First-principles data

AlHgLi$_2$F$_8$ (Cmmm, no. 65) was studied in r2SCAN shifted to the HSE06 gap, where its direct contribution to the absorption coefficient at 589 nm equals 43 per μm.
Al$_2$IrNiCo$_2$Fe$_2$ (P$\bar{4}$m2, no. 115) was studied in r2SCAN with spin–orbit coupling, where its orbital magnetic moment of iridium with spins along [110] equals 0.058 Bohr magnetons and its orbital magnetic moment of aluminum with spins along [110] equals -0.002 Bohr magnetons.
Within r2SCAN+rVV10, C$_{12}$H$_{10}$HgSe$_2$ (P2$_1$/c, no. 14) is found to have a V$_{zz}$ at the Hg nucleus of -57.8 ×10²¹ V/m², a mercury electric field gradient (EFG) asymmetry parameter of 0.34, a Hg quadrupolar coupling constant C$_Q$ (absolute value) of 541 MHz and a maximum mercury nuclear quadrupole resonance (NQR) frequency of 276 MHz.
LaPd2PtGe (I4mm) was studied in DFT-r2SCAN, where its V$_{zz}$ at the Pt nucleus equals -25.5 ×10²¹ V/m² and its platinum electric field gradient (EFG) asymmetry parameter equals 0.00.
Sr6Y2Al4O15 (C2) (at 300 K) was studied in DFT-r2SCAN, where its phonon frequency at 50% of cumulative κ$_{lat}$ (grain size 100 nm) equals 89 cm⁻¹.
Within DFT-r2SCAN, SnPtV$_6$ (Pm$\bar{3}$, no. 200) (remark: The state that began with all its spins parallel has lost its moments, and lies 13 meV per spin above this order in r2SCAN, which is far less than parallel spins do in the model. So its spins don't follow the model, and none of these values can be relied on) is found to have a Curie–Weiss temperature of -5.3 K.
Within r2SCAN with spin–orbit coupling, HfNi12Ga3 (P4/mmm) is found to have a magnetic anisotropy constant K of -0.15 MJ/m³ and a magnetocrystalline anisotropy energy of -0.025 meV per magnetic atom.
Within r2SCAN+U with HSE06's shift, a-Si-Al-La-O-N (cation ratio Si:Al:La = 59:28:13, N/(N+O) = 0.26) (remark: a learned potential made the glass) is found to have a calculated band gap energy by the Tauc method of 5.060 eV and an optical constant n at 633 nm of 1.761.